Computed values

Calculations on the MnGaAl2(1 1 2) surface (I4/mmm) with r2SCAN yield an electron work function of 4.3 eV.